Computed values

[DFT (LDA)] Ga₂InP₃ in P3m1, no. 156, -1.6% biaxial strain in the (0001) plane: calculated electronic band gap = 1.01 eV
[DD-PBE0] Cd2SrS3 in Immm: calculated lowest direct band-gap energy E_dir = 2.268 eV